With DD-PBE0 on HSE06 geometries, we obtain for the Ga_Sn-Ga_Sn complex in cassiterite (tin dioxide) (charge -1, spin 1/2, about Cs symmetry, nucleus: Sn with 6 O at 2.05 to 2.10 Å, 3.64 Å from the atom with the most spin) a net spin on the atom (in its Voronoi cell) of 0.000 electrons.